formula	space group	system	functional	computed band gap [eV]
UBi<sub>2</sub>O<sub>6</sub>	P-3m1, No. 164	(0001) biaxial strain, ε = +1%	PBEsol+SOC	1.4
Ge<sub>3</sub>Si<sub>2</sub>C	P3m1, No. 156	-	r2SCAN+rVV10	0.0
CsCdTlP<sub>2</sub>	C2/m, No. 12	in the unit cell of CsCdInP<sub>2</sub>	WC	0.2
ZrTi<sub>2</sub>V<sub>6</sub>	C2/m, No. 12	-	BLYP	0.0
GeTiS2Te2	P-3m1	-	r2SCAN+rVV10	0.0
ordered HfGe<sub>0.5</sub>Si<sub>0.5</sub>O<sub>4</sub>	I-4, No. 82	+1.5% biaxial (001) strain at constant perpendicular cell length	HSE06@PBE	6.4
ZnRhF6	R-3	-	GGA-PBEsol	0.0
BaMnSb2O8	C2/m	spins parallel	GGA-PBEsol	0.6
Pd<sub>3</sub>Al<sub>5</sub>	Pmmm, No. 47	-	GGA-PBEsol	0.0
Hg2SnS2Te	I4/mmm	at 4.5 GPa	HSE06	0.0
BaSiAs<sub>2</sub>O<sub>8</sub>	C2/m, No. 12	-	HSE06	5.6
Zn<sub>2</sub>LuSbO<sub>6</sub>	C2/m, No. 12	-	r²SCAN	2.4
MnN2O2	P-3m1	-	rev-vdW-DF2	0.9
K<sub>2</sub>AsGeH	P2<sub>1</sub>/m, No. 11	-	rev-vdW-DF2	0.3
C<sub>12</sub>H<sub>4</sub>Cl<sub>4</sub>S<sub>4</sub>	P2<sub>1</sub>/c, No. 14	P = 3 GPa	r2SCAN+D3(BJ)	2.3
VMn<sub>2</sub>Si	P4/mmm, No. 123	+3% biaxial (001) strain at constant perpendicular cell length	PBEsol+DMFT	0.0
ZnRh<sub>7</sub>	Fm-3m, No. 225	-	HSE12	0.0
InGaAl4Sb4As2	Cm	-	r²SCAN	0.4
Pb<sub>5</sub>CdS<sub>3</sub>Te<sub>3</sub>	P3m1, No. 156	-	r2SCANh	0.9
Co<sub>2</sub>FeB<sub>2</sub>	P4/mbm, No. 127	in the unit cell of W<sub>2</sub>FeB<sub>2</sub>	PBEsol+DMFT	0.0
PbCd<sub>4</sub>Se<sub>5</sub>	Imm2, No. 44	-	DSH	2.3
In<sub>4</sub>Sn<sub>4</sub>BiSb<sub>3</sub>	P3m1, No. 156	-	HSE06	0.0
AgIn<sub>4</sub>	R-3m, No. 166	-	HSE06	0.0
Rh<sub>7</sub>Ag	Fm-3m, No. 225	(001) biaxial strain, ε = +2.4%	r2SCAN+rVV10	0.0